When the Y-Zn pair (Y_Al–Zn_Al) in AlN (charge +1, spin 1, about C1 symmetry, nucleus: Al with 4 N at 1.87 to 1.91 Å, 4.61 Å from the atom with the most spin) is calculated with r2SCAN on HSE06 geometries, the aluminum-27 nuclear quadrupole coupling eQV_zz/h is 4.51 MHz and the spin-up minus spin-down electron count in the atom's Voronoi cell is -0.003 electrons.